Formula & Symmetry & System & Method & Remark & Result \\
\hline
amorphous GeS2 & - & one HF molecule, at one cell's bottleneck, centred 2.71 Å from the nearest atom of the undisturbed glass, closest contact H to S 2.42 Å & r²SCAN+rVV10 & a learned potential made the glass & hopping distance for the barrier crossing 2.8 angstrom; max net atomic shift over the hop (glass atoms only) 0.9 angstrom; energy barrier for that single jump from its higher-energy side at coarser settings 0.13 eV; Em of that single hop from its lower-energy site (coarser settings) 0.14 eV \\
wurtzite zinc monoxide & - & Mo-for-Zn substitution (Mo_Zn), charge +3, spin 1/2, about Cs symmetry, nucleus: O with 1 Mo at 1.86 Å and 3 Zn at 2.10 to 2.20 Å, 1.86 Å from the atom with the most spin, mean of 2 alike & r²SCAN on HSE06 geometries & - & quadrupolar coupling constant χ of oxygen-17 2.64 MHz; net spin within the atom's Voronoi cell 0.051 electrons \\
(101)-oriented alpha-cristobalite SiO2 with a silanol number of 4.9 OH/nm2 (all single silanols) & - & reaction O-W(NtBu)2(NMe2)* + H2S → O-W(NtBu)2(SH)* + HNMe2 (co-reactant's ligand exchange; following O-H* + W(NtBu)2(NMe2)2 → O-W(NtBu)2(NMe2)* + HNMe2; the grafted W is bonded to one O of the surface), periodic cell with a 1.63 nm² cross section & transition-state theory on rev-vdW-DF2//r²SCAN+rVV10 & r2SCAN+rVV10 missed its lab check on barriers; a lower path may exist & log10 of the reaction rate per free site (s⁻¹) from the gas phase at 1 Torr and 100 °C -5.0; log10 of the reaction rate per free site (s⁻¹) from the gas phase at 1 Torr and 200 °C -3.4; log10 of the reaction rate per free site (s⁻¹) from the gas phase at 1 Torr and 300 °C -2.3; log10 of the reaction rate per free site (s⁻¹) from the gas phase at 1 Torr and 400 °C -1.5; lg(k/s⁻¹) for passage over the barrier from the adsorbed state at 100 °C -0.6; lg(k/s⁻¹) for passage over the barrier from the adsorbed state at 200 °C 2.2 \\
4H-carborundum & P6_3mc & vacancy–Ti complex (V_Si–Ti_Si), minimum-energy configuration at every charge state & hybrid DFT (HSE06) & not checked against measurements & relaxation volume ΔV_rel of the -2 charge state, Fermi energy at the valence band edge 8.1 Å³; relaxation volume of the defect with charge -2, electron chemical potential at the CBM 7.4 Å³; ∂E^f/∂ε_biax, (001) plane, tensile ε > 0, q = -2, EF = VBM -160 meV/%; strain derivative of the defect formation energy for uniaxial stress along [100] (tensile strain positive), charge state -2, EF at the VBM, minimum over defect orientations -84 meV/%; maximum strain derivative of the defect formation energy over orientations, uniaxial tension along [100], charge state -2, Fermi level at the VBM -53 meV/% \\
bare Al(100) & - & recoil ejection of Al from the surface, kick along the outward normal to the Al atom, which has 12 Al-Al bonds to the surface and lies 2.03 Å below the highest atom, 1.27 nm² cell at 0 K, one trajectory after a recoil of 12.36 eV & r²SCAN molecular dynamics & - & net upward shift of the aluminum atom 118.74 fs into the trajectory 6.52 angstrom; net upward shift of the aluminum atom 135.32 fs into the trajectory 7.06 angstrom \\
[Mg(C2H5O7P2)(H2O)4]⁻(aq) & - & octahedral, singlet, ligand bound by 2 phosphoryl O, protonated at alcohol O and phosphoryl O; ligand, in any protonation state: 1-hydroxyethane-1,1-diphosphonate & ωB97M-V/SMD//B3LYP-D4 with 12 explicit outer waters & - & summed IAO partial charge of the outer waters -0.25 e \\
m-hafnium(IV) oxide & - & S–F complex (S_O–F_O), 0 charge state, spin-1/2, at O sites with 3 and 3 Hf neighbors at average distances of 2.08 and 2.08 Å respectively, near-C1 symmetry & hybrid DFT (HSE06) & this charge is never the stable one & total spin-up minus spin-down population of the F atoms 0.05 electrons; total spin-up minus spin-down population of the Hf atoms 0.66 electrons; total spin-up minus spin-down population of the O atoms 0.28 electrons; total spin-up minus spin-down population of the S atoms 0.02 electrons \\
amorphous In-Ga-Zn oxide (In:Ga:Zn = 5:1:6) & - & In atom (bonded to 5 O; 2.64 Å from the defect) at interstitial H (charge +1; as a hydroxyl; nearest metals In at 2.6 Å, In at 2.6 Å, Zn at 2.7 Å, Zn at 2.7 Å and In at 3.0 Å) & DFT (r2SCAN) & not checked against measurements; a learned potential made the glass; without the cell's charged background, about 0.2 eV higher per unit of positive charge; with the core hole its sign may differ & initial-state contribution to the In 1s binding energy shift from the average over In atoms in the defect-free film 0.05 eV; In 1s binding energy shift without final-state effects, relative to the same atom in the absence of the defect 0.18 eV \\
amorphous GeSe network & - & reaction Ge-Se + H2 → Ge-H + H-Se of one molecule with one Ge-Se bond, scission of one 2.4 Å bond chosen for its low-energy product, with 4 Se around the attacked germanium and 2 Ge subtending 94° at the leaving selenium & rev-vdW-DF2 on r²SCAN+rVV10 geometries & the same calculation in r2SCAN+rVV10 missed its lab check on reaction energies; a learned potential made the glass & energy of the product minus that of the free molecule plus the empty glass 0.22 eV \\
Ta(CH3)3Cl2 on TaSi2(10-12) with Si termination and an I precoverage of 6.5 per nm² & - & simulation cell of 1.53 nm² in the surface plane & optB88-vdW//rev-vdW-DF2 & the same calculation in rev-vdW-DF2 missed its lab check on clean surfaces; the surface itself rearranges; an adsorbed state may be short-lived; the search may have missed a lower arrangement of the layer; it binds differently on the clean surface & ΔE_ads relative to the clean surface (positive = weaker adsorption) 0.46 eV \\
layered hexagonal (held flat) AlN with Mg on 12.5% of the cation sites and Hf on 12.5% of the cation sites, with the dopants confined to every second basal plane & - & no applied stress or strain, modeled with an Al36Mg6Hf6N48 cell & r²SCAN+rVV10 & not checked against measurements & total energy relative to the wurtzite structure 138.9 meV per formula unit \\
Rh & Fm-3m & cleavage through a sheet of Ti on Rh sites in the (111) plane, 4.0 Ti per nm² or 1 per 4 primitive cells of the plane, neutral cell, cut between atomic planes 2.19 Å apart & RPBE on rescaled r²SCAN geometries & not checked against measurements; may be of another magnetic state & Griffith work of fracture after relaxation (both fracture surfaces together) 3.88 J/m2 \\
reaction of adsorbed cyclo[C(CH3)CCCHCH(O)] with adsorbed O to adsorbed cyclo[C(CH2)CCCHCH(O)] and OH on Ir(100) & - & - & optB88-vdW//rev-vdW-DF2 & the same calculation in rev-vdW-DF2 missed its lab check & ΔE‡ from the separately adsorbed reactants 1.05 eV \\
first transition state of Sn-O bond breaking in the wet etching of SnO2 by aqueous HF2⁻ (cluster model Sn(OH)3-OSn(OH)3) & - & 2 further explicit waters, etchant at 1 mol/L, a path on which the metal first binds the new group; at this point: Sn-F forms and H transfer & B3LYP-D4/C-PCM & - & tin–oxygen separation along the bond to the leaving group 2.134 angstrom; imag. freq. (abs. value) 44 cm^-1; forming Sn–F bond distance 3.168 angstrom; attack angle relative to the bond to the leaving group 85 ° \\
the reaction Si(CH3)2(OC(CH3)(CHC(CH3)(O)))* → acac* + Si(CH3)2* on Pt(111) & - & acac: acetylacetonate & RPBE//rev-vdW-DF2 & not checked against measurements & ΔEr (each adsorbed species calculated separately) 0.38 eV \\
ordered Hf0.5Zr0.5O2 & Pc & Sr–N complex (Sr_Hf–N_O), polar orthorhombic phase, Hf and Zr in alternate (001) planes, charge +2, spin 1/2, on the O site with 2 Hf and 1 Zr at a mean 2.11 Å, about C1 symmetry, nucleus: Hf with 7 O at 2.01 to 2.35 Å and 1 N at 2.65 Å, 2.65 Å from the atom with the most spin & hybrid DFT (HSE06) & the isotropic part lacks core polarization & A_iso(¹⁷⁷Hf) 3.21 MHz; dipolar ¹⁷⁷Hf hyperfine coupling constant T (A∥ = a_iso + 2T) 0.63 MHz \\